rhombohedral Na2ScInBr6 (space group R3); r²SCAN+rVV10; mean Bader basin volume (Na) 9.6 Å³; mean Bader basin volume (Sc) 10.5 Å³; mean Bader basin volume (In) 31.1 Å³; mean Bader basin volume (Br) 40.5 Å³
monoclinic Sr2RhAg (space group P2_1/m); r²SCAN; permittivity at 633 nm (ε1) -1.2; permittivity at 633 nm (ε2) 15